DFT results

According to r²SCAN+rVV10//rev-vdW-DF2, the reaction Ru(dmbd)(CO)3(g) → Ru(s) + dmbd(g) + 3 CO(g) (dmbd: 2,3-dimethylbutadiene) (remark: this method missed its lab check, putting depositions too far uphill) has a ΔE_elec of reaction of 3.08 eV, a free energy of reaction, ΔGr, at 200 °C and a partial pressure of 1 bar for each gas of 0.77 eV, a free energy of reaction, ΔGr, at 300 °C and a partial pressure of 1 bar for each gas of 0.33 eV and a free energy of reaction, ΔGr, at 400 °C and a partial pressure of 1 bar for each gas of -0.11 eV.
At the B3LYP-D4/C-PCM level, the aqueous cleavage of the Si-N bond of Si(NH2)3-NHSiH3 (a cluster model of silicon nitride) by acetic acid (3 further explicit waters, etchant at 1 mol/L, associative path) (remark: this method missed its lab check; probably overstates the barrier, as another protonated group would leave first; ωB97M-V's Si-N barriers are far below those from measured etch rates) shows a rise in G at 25 °C evaluated between the same two points as the ωB97M-V barrier of 86.3 kJ mol⁻¹.